Calculated properties

formula & system & theory & remark & result \\
\hline
N on Si's site near the interface of SiO2 on Si(001) & 1.5 Å into the Si from interface 2, at a site bonded to 2 O + 2 Si & HISS & one site in one model; includes a wider rearrangement of the stack; its rebonding leaves an atom further out short of a bond; the same calculation in HSE06 missed its lab check & +1/0 CTL with respect to the VBM of Si 0.03 eV \\
Si vacancy with 3 added H atoms near the Si$_{4}$O$_{5}$N$_{2}$/Si(001) interface & 1.0 Å from interface 1 on the Si side & DFT-r2SCAN & one site in one model; one charge is only metastable; includes a wider rearrangement of the stack; its depth differs with its charge; the same calculation in HSE06 missed its lab check & +3/+2 CTL with respect to the VBM of Si -1.50 eV \\
a Si vacancy near the interface of HfSiO4 on Si(001) & 0.4 Å into the Si from interface 1, the upper (001) face of Si against HfSiO4, at a site bonded to 2 O + 2 Si & DFT-HSE06 & one site in one model; a metastable level; includes a wider rearrangement of the stack; not converged with the cell's size; this method missed its lab check & -1/-2 CTL with respect to the VBM of Si 0.86 eV; E$_{c}$ − E(-1/-2), Si 0.27 eV; defect level (-1/-2) above E$_{V}$ of a-HfSiO$_{4}$ 3.62 eV; E$_{C}$ − E$_{t}$ (-1/-2, a-HfSiO$_{4}$) 2.28 eV \\
Si_3≡Si• + S near the HfO$_{2}$/Si(001) interface & 0.6 Å below the upper HfO$_{2}$/Si(001) interface (interface 1), in the Si & DFT-r2SCAN & one site in one model; one charge is only metastable; a lower structure may be missing; the passivant also bonds to other atoms; the defect moves or rebonds away from this site; a nearby site is lower; a lower state of another sort isn't counted; includes a wider rearrangement of the stack; the same calculation in HSE06 missed its lab check & +1/0 CTL with respect to the VBM of Si -0.68 eV \\
oxygen vacancy near the Al$_{2}$O$_{3}$/Si(001) interface & 0.5 Å deep in amorphous Al$_{2}$O$_{3}$, measured from interface 2, the lower (001) face of Si, at a site with 1 Al and 1 Si nearest neighbours & HISS & one site in one model; a metastable level in HSE06; includes a wider rearrangement of the stack; not converged with the cell's size; a lower structure may be missing; the same calculation in HSE06 missed its lab check & +2/+1 CTL with respect to the VBM of Si 0.66 eV \\
an N vacancy near the interface of Si3N4 on Si(111) & 0.8 Å into the amorphous Si3N4 from interface 1, at a site bonded to 3 Si & HISS & one site in one model; one charge is only metastable; the same calculation in HSE06 missed its lab check & +1/0 CTL with respect to the VBM of Si 1.68 eV; +1/-1 CTL with respect to the VBM of Si 1.44 eV \\
near-interface N_Si in the Si$_{2}$N$_{2}$O/Si(001) system & 3.9 Å from interface 1 on the Si side & HISS & one site in one model; one charge is only metastable; the same calculation in HSE06 missed its lab check & +1/0 CTL with respect to the VBM of Si -0.32 eV \\
O interstitial near the interfaces of a ZrO$_{2}$/SiO$_{2}$/Si(001) gate stack & 2.4 Å into the amorphous SiO2 from interface 3, the second interface of SiO2 with ZrO2, bonded to 2 Si at charge 0, bonded to 2 Si at charge -2 & HISS & one site in one model; one charge is only metastable; the defect moves or rebonds away from this site; not converged with the cell's size; the same calculation in HSE06 missed its lab check & 0/-2 CTL with respect to the VBM of Si -0.62 eV; -1/-2 CTL with respect to the VBM of Si -1.26 eV \\